At the optB88-vdW//r²SCAN+rVV10 level, the reaction C4H12NSi* + H2O → C4H13NOSi + H* at a full inhibitor layer of bis(dimethylamino)dimethylsilane (bound by SiMe2(NMe2)2 + H* → SiC4H12N* + C2H7N; 2.0 per nm²) on amorphous MoO3 with 4.1 OH per nm² (a model of molybdenum's native oxide) (1.46 nm² cell) (remark: r2SCAN+rVV10 missed its lab check on layers' densities and losses; from a constrained structure, not a true saddle; one patch of a glass that a learned potential made) shows an activation barrier from the adsorbed state of 0.68 eV and an ETS − E(separated reactants) of -0.16 eV. At the rev-vdW-DF2//r²SCAN+rVV10 level, the reaction MoO2(acac)2 → MoO2(acac)* + acac* (MoO2(acac)2 = bis(acetylacetonato)dioxomolybdenum) on bare platinum(111) (1.67 nm² cell) (remark: r2SCAN+rVV10 missed its lab check on barriers; a lower path may exist; a structure isn't fully relaxed; the saddle covers only part of the step) shows an activation barrier from the adsorbed state of 1.45 eV. At the rev-vdW-DF2//r²SCAN+rVV10 level, the reaction O-[C3H9Si]* + HfCp(OMe)3 → O-Hf(C5H5)(OMe)2* + [C3H9Si]OMe (HfCp(OMe)3 = (cyclopentadienyl)trimethoxohafnium) at a full inhibitor layer of (dimethylamino)trimethylsilane (bound by SiMe3(NMe2) + H* → SiC3H9* + C2H7N; 2.5 per nm²), less one molecule per cell, on amorphous HfO2 with 6.7 OH per nm² (1.19 nm² cell) (remark: not checked against measurements; from a constrained structure, not a true saddle; one patch of a glass that a learned potential made) shows an ETS − E(separated reactants) of 0.07 eV and an activation barrier from the adsorbed state of 1.27 eV. At the transition-state theory on rev-vdW-DF2//r²SCAN+rVV10 level, the reaction [C4H9S]* + RuCpEt(CO)2 → Et* + [C4H9S]Ru(C5H5)(CO)2 (RuCpEt(CO)2 = dicarbonyl(cyclopentadienyl)(ethyl)ruthenium) at a full inhibitor layer of butanethiol (bound by BuSH → C4H9S* + ½ H2; 6.1 per nm²), less one molecule per cell, on bare copper(111) (1.48 nm² cell, gas at 10 Pa) (remark: not checked against measurements; from a constrained structure, not a true saddle; the final products' energy is unknown; with estimated vibrations) shows a log10(net TOF / s⁻¹) at 150 °C, without competing reactions of -50.4, a log10(net TOF / s⁻¹) at 250 °C, without competing reactions of -41.1 and a log10(net TOF / s⁻¹) at 350 °C, without competing reactions of -34.8. According to r²SCAN+rVV10, bis(ethylcyclopentadienyl)ruthenium adsorbed on a full inhibitor layer of butanoic acid (bound by nPrCOOH → C4H7O2* + ½ H2; 5.6 per nm²) on bare TiN(100) surface (1.78 nm² cell) has a minimum C(molecule)–H(inhibitor) distance of 2.65 Å, a height of the precursor's Ru relative to the undisturbed layer's topmost non-H atom of 2.9 Å and a net Bader charge of the adsorbed molecule of 0.01 e. According to optB88-vdW//r²SCAN+rVV10, the reaction Ru(PhEt)* + H2 → Ru(H2)* + PhEt (with the co-reactant's H-H bond parted) on amorphous Si3N4 with 4.3 NH2 and 4.3 NH per nm², carrying the product of Ru(PhEt)(Et-chd) → Ru(PhEt)* + Et-chd (1.16 nm² cell) (remark: not checked against measurements; its edge-sharing tetrahedra may be unusually reactive; one patch of a glass that a learned potential made; the precursor's own reaction is doubtful; the reference surface relaxed to a lower form; the slab has a lower form; the surface rearranged as it relaxed) has a reaction energy from the separated reactants to the separated products of 0.38 eV. According to r²SCAN+rVV10, an inhibitor layer of benzenethiol (bound by PhSH → C6H5S* + ½ H2) on bare molybdenum(110) (1.54 nm² cell, 0.7 molecules per nm²) has a van der Waals surface coverage of 0.27, a largest pinhole diameter of 8.1 Å and an average elevation of the molecules' outermost atoms above the surface of 2.8 Å. At the transition-state theory on optB88-vdW//r²SCAN+rVV10 level, the reaction O-[C3H9Si]* + Hf(NMe2)4 → O-Hf(NMe2)3* + [C3H9Si]NMe2 (Hf(NMe2)4 = tetrakis(dimethylamido)hafnium) at a full inhibitor layer of (dimethylamino)trimethylsilane (bound by SiMe3(NMe2) + H* → SiC3H9* + C2H7N; 3.4 per nm²) on silicon (100)-(2×1) surface in which every dimer carries one OH group and one hydrogen atom (OH always on the same side of the row) (1.18 nm² cell, gas at 10 Pa) (remark: not checked against measurements; from a constrained structure, not a true saddle; with estimated vibrations) shows an activation energy for reaction out of the adsorbed state from the Arrhenius equation at 250 °C of 4.50 eV, a log k (base 10, k in s⁻¹) for the surface reaction from the adsorbed state at 250 °C of -33.4 and a log10 of the reaction probability per impingement at T = 250 °C of -45.9. According to r²SCAN+rVV10, the reaction MoO2Cl2 → MoO2Cl2* (in which the surface's Ge-Si bond parts) on Si0.5Ge0.5(100)-(2×1):H (1 H per dimer atom) (1.22 nm² cell) (remark: not checked against measurements; a structure isn't fully relaxed; one random arrangement of the alloy) has an annealed-surface reaction energy, separated reactants to adsorbed products of -1.07 eV. At the rev-vdW-DF2//r²SCAN+rVV10 level, the reaction O-H* + Hf(NMe2)4 → O-Hf(NMe2)3* + HNMe2 (Hf(NMe2)4 = tetrakis(dimethylamido)hafnium) on hydroxylated rutile SnO2(110), with 4.7 terminal OH and 4.7 bridging OH per nm² (1.29 nm² cell) (remark: not checked against measurements; includes a surface proton's move; sensitive to the slab's thickness) shows a reaction energy to the adsorbed products, relative to the separated reactants of -1.89 eV, a reaction energy from the separated reactants to the separated products of -1.63 eV and a product desorption energy of 0.25 eV. According to transition-state theory on ωB97M-V//r²SCAN+rVV10, H2 adsorbed on a full inhibitor layer of ethanol (bound by EtOH + OH* → C2H5O* + H2O; 4.5 per nm²) on hydroxylated monoclinic ZrO2(-111), with 4.5 bridging OH per nm² (1.33 nm² cell) (remark: r2SCAN+rVV10 missed its lab check on layers' densities and losses) has a log10 of the rate constant for non-dissociative desorption in s⁻¹ at 150 °C of 12.8, a log10 of the rate constant for non-dissociative desorption in s⁻¹ at 250 °C of 12.9, a log10 of the rate constant for non-dissociative desorption in s⁻¹ at 350 °C of 13.0 and a log10 of the rate constant for non-dissociative desorption in s⁻¹ at 450 °C of 13.1. At the optB88-vdW//r²SCAN+rVV10 level, the reaction [C6H12BO2]* + MoCl5 → Cl* + [C6H12BO2]MoCl4* at a full inhibitor layer of pinacolborane (bound by HBpin → BC6H12O2* + ½ H2; 2.7 per nm²) on bare tungsten(110) (1.48 nm² cell) (remark: not checked against measurements; other bonds change too) shows a reaction energy to the adsorbed products, relative to the separated reactants of -4.15 eV.